Within r2SCAN meta-GGA, diffusion of Ti-site Y via Ti vacancies in rutile TiO2 (charge state -5) (remark: The guest and the vacancy have formal charges of one sign, so they may repel, and be kept together only by the definition; this method missed its lab check) is found to have an E_m along [0 0 1] of 2.10 eV. Ta_i diffusion in wurtzite BeO [P63mc, #186] (charge state +2, unpaired electrons: 1) was studied in r2SCAN meta-GGA, where its migration energy in the (0 0 1) plane equals 1.81 eV. S migration by the interstitial mechanism in BN (hexagonal, charge -2) was studied in CCSD(T) embedded in RPA+ (remark: this method missed its lab check), where its diffusion barrier in the (0 0 1) plane equals 0.85 eV. Within RPA+ on HSE06's orbitals, Al_i diffusion in zinc blende GaP (charge state +3) is found to have a 3D migration barrier of 1.18 eV. Ba diffusion via vacancies in rhombohedral BaBiO3 (ion charge: 2, path: the easiest) was studied in r2SCAN on a learned potential's paths, where its activation energy for migration equals 2.30 eV. Interstitial vanadium diffusion in β-Ga2O3 (charge state +3, unpaired electrons: 2) was studied in HSE06 hybrid DFT (remark: In r2SCAN a form with the displaced host atom further from the guest, or the host further rearranged, lies up to 0.2 eV below the lowest compact form; this method missed its lab check), where its E_m along [0 0 1] equals 0.72 eV. Within HSE06 hybrid DFT, Cl_i diffusion in θ-Al2O3 (charge state +1) (remark: this method missed its lab check) is found to have an E_m along [0 1 0] of 0.19 eV. La_i diffusion in rhombohedral LiTaO3 [R3c, #161] (charge state +3) was studied in r2SCAN meta-GGA, where its migration energy in the (0 0 1) plane equals 4.92 eV and its upper bound on the 3D migration barrier equals 4.97 eV. Within RPA+ on HSE06's orbitals, N migration by the vacancy mechanism in SiC (4H, on Si's site, paired with a vacancy of Si, charge -2, unpaired electrons: 1) (remark: The program warned of gap_may_close and lost_moment; this method missed its lab check) is found to have a diffusion barrier in the (0 0 1) plane of 6.19 eV. Ge_i diffusion in zinc blende BAs [F-43m, #216] (charge state 0) was studied in HSE06 hybrid DFT, where its 3D migration barrier equals 2.03 eV. Diffusion of Ca-site Cu via Ca vacancies in fluorite-type CaF2 [Fm-3m, #225] (charge state -2, unpaired electrons: 1) was studied in r2SCAN meta-GGA, where its 3D migration barrier equals 1.78 eV and its highest transition-state energy among solute hops equals 1.41 eV. Zn migration by the interstitial mechanism in AlN (wurtzite, charge 0) was studied in RPA+ on r2SCAN's orbitals (remark: this method missed its lab check), where its diffusion barrier in the (0 0 1) plane equals 0.47 eV.